OF$_2$ [Aea2, #41]
functional: the Bethe-Salpeter equation for an X-ray absorption spectrum (on r2SCAN's bands)
BSE absorption cross-section at the first O K-edge peak: 10.46 Mb

WOF$_4$ [I4/m, #87]
functional: the Bethe-Salpeter equation for an X-ray absorption spectrum (on r2SCAN's bands)
BSE absorption cross-section at the first O K-edge peak: 4.80 Mb

MgAlNOF$_6$ [Ima2, #46]
functional: the Bethe-Salpeter equation for an X-ray absorption spectrum (on r2SCAN's bands)
BSE absorption cross-section at the first O K-edge peak: 6.46 Mb

(NO)(PF6) [P1]
functional: the Bethe-Salpeter equation for an X-ray absorption spectrum (on r2SCAN's bands)
BSE absorption cross-section at the first O K-edge peak: 9.93 Mb

(NO)F·3HF [Cc, #9]
functional: the Bethe-Salpeter equation for an X-ray absorption spectrum (on r2SCAN's bands)
BSE absorption cross-section at the first O K-edge peak: 9.79 Mb

Ca$_2$(O$_2$)F$_2$ [P-3m1, #164]
functional: the Bethe-Salpeter equation for an X-ray absorption spectrum (on r2SCAN's bands)
BSE absorption cross-section at the first O K-edge peak: 5.15 Mb

Rb$_2$RuNOF$_5$ [I4mm, #107]
functional: the Bethe-Salpeter equation for an X-ray absorption spectrum (on r2SCAN's bands)
BSE absorption cross-section at the first O K-edge peak: 6.48 Mb

CsNaY$_3$(O$_2$)F$_9$ [Ama2, #40], element: O
functional: the Bethe-Salpeter equation for an X-ray absorption spectrum (on r2SCAN's bands)
BSE absorption cross-section at the first O K-edge peak: 6.06 Mb